Simulation summary

| compound | symmetry | theory | result |
|---|---|---|---|
| Ra2LuIrO6 | Fm-3m | r2SCAN meta-GGA | CIE 1976 lightness 54; CIE 1976 a* coordinate -12; color parameter b* 3; colour coordinate C* (CIELAB) 12 |
| Sr2Ir4ZnGe3 | P-4m2, no. 115 | r2SCAN meta-GGA | bare conduction-electron plasma energy Ep 3.56 eV; lowest unscreened intraband plasma energy over electric-field directions 2.90 eV; lowest bulk plasmon energy 14.52 eV; solar absorptance at zero transmittance 43 %; luminous transmittance of a 10 nm thick film 23 %; hyperbolic bandwidth 0.00 eV |
| Li2PaRuO6 | R-3, no. 148 | r2SCAN meta-GGA | modulus of the ruthenium nuclear quadrupole coupling e²Qq/h 3.76 MHz; frequency of the uppermost Ru NQR line 1.05 MHz; main component Vzz of the EFG tensor at O 6.19 ×10²¹ V/m²; EFG asymmetry (O) 0.15; modulus of the oxygen nuclear quadrupole coupling e²Qq/h 3.83 MHz; frequency of the uppermost O NQR line 1.14 MHz |
| Au3GaBi2 | Imm2, no. 44 | r2SCAN meta-GGA | bare conduction-electron plasma energy Ep 6.45 eV; lowest unscreened intraband plasma energy over electric-field directions 5.89 eV; lowest bulk plasmon energy 11.09 eV; plasmonic quality factor −ε1/ε2 at 633 nm 0.78; solar absorptance at zero transmittance 25 %; luminous transmittance of a 10 nm thick film 15 % |